Cs3SbF6 (R3), gap: G0W0 | derived from HSE06, and from the Bethe-Salpeter equation (on r2SCAN's bands, from G0W0's gap), with any spin-orbit correction | photon energy of the first bright exciton, with its try's spin-orbit shift 5.71 eV
Bi3PbTl4 (Pmm2) | r2SCAN, intrinsic part, bands filled at 300 K | spin Hall conductivity in r2SCAN 499 ħ/e S/cm | spin Hall conductivity in r2SCAN with the spin along its own flow 129 ħ/e S/cm
zinc-blende GeSi (F-43m), temperature: 300 | Boltzmann equation in r2SCAN | mean lattice thermal conductivity in r2SCAN at 300 K 136.6 W/(m K) | lattice thermal conductivity in its worst direction at 300 K by the Boltzmann equation in r2SCAN 136.61 W/(m K) | ratio of the best direction's lattice thermal conductivity to the worst's at 300 K by the Boltzmann equation in r2SCAN 1.00 | mean width of the phonons, as a share of their frequency, at 300 K by the Boltzmann equation in r2SCAN 0.16 % | share of the lattice thermal conductivity that is tunnelling between modes at 300 K by the Boltzmann equation in r2SCAN 0.23 %
RhAuAg2S4 (Pbam), temperature: 300 | Boltzmann equation in PET-MAD, on a structure that the potential relaxed and DFT didn't | share of the lattice thermal conductivity that is tunnelling between modes at 300 K by the Boltzmann equation in a learned potential 1.77 % | share of the heat-carrying phonons' scattering that is by four-phonon collisions at 300 K by the Boltzmann equation in a learned potential 11.8 % | free path beyond which half of the heat is carried at 300 K by the Boltzmann equation in a learned potential 23.9 nm | lattice thermal conductivity along a at 300 K by the Boltzmann equation in a learned potential 4.50 W/(m K) | lattice thermal conductivity along b at 300 K by the Boltzmann equation in a learned potential 2.73 W/(m K) | lattice thermal conductivity along c at 300 K by the Boltzmann equation in a learned potential 10.86 W/(m K)
LiNaB2C2 (P-3m1) | TASK | calculated excess of the least direct gap over the band gap in TASK 0.63 eV
Mg8GeSb (113) surface (Pmmm) | r2SCAN+rVV10 | work function 3.8 eV
Ru4MoNb3Li3Ge4 (R3m) | HSE06 | calculated band gap 0.4 eV
V2O5 (P212121) | r2SCAN+U | shear modulus 33 GPa | Young's modulus 75 GPa
Al3Ga3O8 (Cm) | r2SCAN, quasi-harmonic to first order | mean Grüneisen parameter at 300 K by r2SCAN 0.73 | thermal pressure coefficient at 300 K by r2SCAN 1.93 MPa/K
Cs5SiBiAs2 (P2_1/m) | r2SCAN | net moment 0.0 μB/atom
Se4S2O6F2 (P-1) | HSE06+D3 | energy of formation -1.0 eV/atom
VLa2LiO6 (P2_1/c) | r2SCAN | volume 12 Å³/atom
chalcopyrite ZnSnP2 (I-42d) | r2SCAN | shear modulus 44 GPa | Young's modulus 109 GPa
CuSeS (P2_13) | r2SCAN | volume 18 Å³/atom
In3CoO6 (R-3), temperature: 300 | Boltzmann equation in PET-MAD, on a structure that the potential relaxed and DFT didn't | share of the lattice thermal conductivity that is tunnelling between modes at 300 K by the Boltzmann equation in a learned potential 2.47 % | share of the heat-carrying phonons' scattering that is by four-phonon collisions at 300 K by the Boltzmann equation in a learned potential 2.6 % | free path beyond which half of the heat is carried at 300 K by the Boltzmann equation in a learned potential 123.6 nm | lattice thermal conductivity along a at 300 K by the Boltzmann equation in a learned potential 15.99 W/(m K) | lattice thermal conductivity along b at 300 K by the Boltzmann equation in a learned potential 15.99 W/(m K) | lattice thermal conductivity along c at 300 K by the Boltzmann equation in a learned potential 12.29 W/(m K)
Be2ZnSe2S (Imm2) | r2SCAN | bulk modulus 79 GPa
Ga4SbAs3 (P-43m) | r2SCAN+rVV10 | lowest optical vibration at Γ 71 cm⁻¹ | highest vibration at Γ, with the longitudinal shift 273 cm⁻¹ | largest principal static permittivity 14.8
Au2ZnCdCs2Te4 (C222) | r2SCANh | net moment 0.0 μB/atom
Ir2RuO6 (110) surface (P4_2/mnm) | r2SCAN | surface energy 1.6 J/m2
SiO4S (Pnma) | r2SCAN+rVV10 | volume 14 Å³/atom
Cs4SnO4 (P-421c) | r2SCAN | net moment 0.0 μB/atom
Mg2NaKF6 (Fm-3m) | HSE06 | calculated band gap 8.9 eV
ZrTe2O6 (Pa-3) | r2SCAN | electronic permittivity by r2SCAN 3.53
KBaGeNbO6 (F-43m), temperature: 300, mass of: Ba, mass: 87.6 | Boltzmann equation in PET-MAD, on a structure that the potential relaxed and DFT didn't, with Ba's mass set to 87.6 | share of the lattice thermal conductivity that is tunnelling between modes at 300 K by the Boltzmann equation in a learned potential, with one element's mass changed 7.00 % | share of the heat-carrying phonons' scattering that is by four-phonon collisions at 300 K by the Boltzmann equation in a learned potential, with one element's mass changed 4.0 % | free path beyond which half of the heat is carried at 300 K by the Boltzmann equation in a learned potential, with one element's mass changed 16.4 nm | lattice thermal conductivity along a at 300 K by the Boltzmann equation in a learned potential, with one element's mass changed 10.01 W/(m K) | lattice thermal conductivity along b at 300 K by the Boltzmann equation in a learned potential, with one element's mass changed 10.01 W/(m K) | lattice thermal conductivity along c at 300 K by the Boltzmann equation in a learned potential, with one element's mass changed 10.01 W/(m K)